Computed values

r2SCAN predicts that BaEu₄Sc (space group P4/mmm, #123) has an elastic stiffness coefficient c13 of 13.04 GPa, an elastic stiffness coefficient c33 of 21.22 GPa, an elastic stiffness coefficient c44 of 13.17 GPa, a largest on-site spin moment of 7.446 μ_B, a Hill-averaged Poisson ratio of 0.263 and a polycrystalline P-wave velocity of 2.252 km s⁻¹.